compound & symmetry & functional & lowest optical phonon at Γ (negative if imaginary) by a learned potential [cm⁻¹] & highest phonon at Γ without the LO shift by a learned potential [cm⁻¹] & lowest phonon among the waves that double the cell (negative if imaginary) by a learned potential [cm⁻¹] & most imaginary phonon (negative, or 0 if there is none) by a learned potential [cm⁻¹] & top of the phonon spectrum by a learned potential [cm⁻¹] & mean phonon frequency by a learned potential [cm⁻¹] \\
\hline
triclinic In$_2$O$_5$Sn & P$\bar{1}$ & PET-MAD, harmonic, on a structure that the potential relaxed and DFT didn't & 71 & 801 & 52 & 0 & 807 & 341 \\